{"formula": "film of ThTe(111) on CaIn2P2(0001)", "xc": "r2SCAN+rVV10", "remark": "this method failed a lab check: work of separation", "ideal work of separation [J/m²]": 2.22}
{"formula": "film of Mg2Si(111) on As2Te3(001)", "xc": "r2SCAN+rVV10", "ideal work of separation [J/m²]": 0.67, "shortest distance across the interface [Å]": 2.38, "interface dipole potential step ΔV [eV]": -1.44}
{"formula": "film of VRh3(110) on CoSi(110)", "xc": "r2SCAN+rVV10", "ideal work of separation [J/m²]": 4.48, "shortest distance across the interface [Å]": 2.24, "ΔΦ (VRh3 relative to CoSi) [eV]": -0.90}
{"formula": "film of InP(110) on CuAlTe2(110), lattice match 3", "xc": "r2SCAN+rVV10", "work of separation W_sep [J/m²]": 0.63, "minimum film–substrate interatomic distance [Å]": 2.26, "interfacial dipole shift [eV]": 0.01}